DFT results

compound  space group  case  functional  remark  result
W  Im-3m  (110) surface, 9.0 Å film  revPBE  -  density of states within about 0.2 eV of the Fermi level 0.727 states/eV per atom
CoSe (cobalt monoselenide)  P4/nmm, tetragonal  nanosheet, 3 layers  PBE+D3(BJ)  doubtful: the average over energy may be far from the value at the Fermi level itself, and can even change the other way  density of states within about 0.2 eV of the Fermi level 1.167 states/eV per atom
cubic titanium(II) hydride(111) surface  -  15.3 Å film  PBEsol  -  density of states within about 0.2 eV of the Fermi level 0.691 states/eV per atom
Sb  -  (0001) film, about 15 Å thick, with As for the outermost Sb  PBEsol  -  density of states within about 0.2 eV of the Fermi level 0.166 states/eV per atom
FeB-type manganese monoboride(001) surface  Pnma, orthorhombic  8.1 Å film  r2SCAN  -  density of states within about 0.2 eV of the Fermi level 0.497 states/eV per atom; spin polarisation near the Fermi level -2.05 %; largest spin moment on one atom 3.153 μB
LaPd2Sb2  P4/nmm, tetragonal  -  PBE  -  density of states within about 0.2 eV of the Fermi level 0.401 states/eV per atom
WMoSi4(100) surface  C2/m, monoclinic  15.6 Å film  LDA  -  density of states within about 0.2 eV of the Fermi level 0.311 states/eV per atom
bcc indium metal(110) surface  -  7.9 Å film  LDA  -  density of states within about 0.2 eV of the Fermi level 0.510 states/eV per atom
δ′-dititanium nitride  I4_1/amd, tetragonal  -  AM05  -  density of states within about 0.2 eV of the Fermi level 0.399 states/eV per atom
HfNbC2(11-20) surface  R-3m, rhombohedral  4.8 Å film  PBE  -  density of states within about 0.2 eV of the Fermi level 0.559 states/eV per atom
Zr2Fe(101) surface  I4/mcm, tetragonal  4.2 Å film  LDA  -  density of states within about 0.2 eV of the Fermi level 1.335 states/eV per atom
Mg2Cu2SnSb(100) surface  Pmn2_1, orthorhombic  8.7 Å film  PBEsol  -  density of states within about 0.2 eV of the Fermi level 0.375 states/eV per atom
HfZrN2  P-6m2, hexagonal  -  PBE  -  density of states within about 0.2 eV of the Fermi level 0.281 states/eV per atom; shear modulus (Hill average) 157.0 GPa; Young's modulus (Hill average) 390.6 GPa; elastic constant C11 499.0 GPa; elastic constant C12 140.6 GPa; elastic constant C13 119.7 GPa
TaNiAl2  I-4m2  -  LDA  -  density of states within about 0.2 eV of the Fermi level 0.751 states/eV per atom; mean Fermi velocity 3.194 10⁵ m/s; shear modulus (Hill average) 53.07 GPa; Young's modulus (Hill average) 144.3 GPa; elastic constant C11 212.7 GPa; elastic constant C12 181.7 GPa
TaSe2  P63/mmc  sheet, 4 layers  optB88-vdW  -  density of states within about 0.2 eV of the Fermi level 0.817 states/eV per atom
B20 PtAl  P2_13, cubic  -  PBEsol  -  density of states within about 0.2 eV of the Fermi level 0.211 states/eV per atom